Computed values

1. wurtzite indium nitride (P6_3mc), (10-10) facet, 6.2 Å thick film: HSEsol ionization potential 5.82 eV
2. InGaPSb (P3m1), (11-20) surface, 4.2 Å film: PBEsol ionization potential 5.28 eV